Simulation summary

compound  space group  method  result
C12H20N6O2  P-1, triclinic  r2SCAN + SOC  valence spin splitting 0.00 meV; valence spin splitting coefficient α 0.00 eV Å; conduction spin splitting 0.00 meV; conduction spin splitting coefficient α 0.00 eV Å
KCe2N3  P63/mmc  r2SCAN + SOC  valence spin splitting 0.00 meV; valence spin splitting coefficient α 0.00 eV Å; conduction spin splitting 0.00 meV; conduction spin splitting coefficient α 0.00 eV Å
AgNiS3Sb  P212121, orthorhombic  r2SCAN + SOC  valence spin splitting 15 meV; conduction spin splitting 4 meV
moganite-type AlPO4  P2/c  r2SCAN + SOC  valence spin splitting 0.00 meV; valence spin splitting coefficient α 0.00 eV Å; conduction spin splitting 0.00 meV; conduction spin splitting coefficient α 0.00 eV Å
Y3InS6 (yttrium indium sulfide)  Cmc21, orthorhombic  r2SCAN + SOC  valence spin splitting 0.00 meV; conduction spin splitting 5 meV
Fe3Al2Si3 (iron aluminum silicide)  P-1, triclinic  r2SCAN + SOC  valence spin splitting 0.00 meV; valence spin splitting coefficient α 0.00 eV Å; conduction spin splitting 0.00 meV; conduction spin splitting coefficient α 0.00 eV Å
F2K2O5Pa2  I4/mmm, tetragonal  r2SCAN + SOC  valence spin splitting 0.00 meV; valence spin splitting coefficient α 0.00 eV Å; conduction spin splitting 0.00 meV; conduction spin splitting coefficient α 0.00 eV Å
C20H26N4NiO8  P-1, triclinic  r2SCAN + SOC  valence spin splitting 0.00 meV; valence spin splitting coefficient α 0.00 eV Å; conduction spin splitting 0.00 meV; conduction spin splitting coefficient α 0.00 eV Å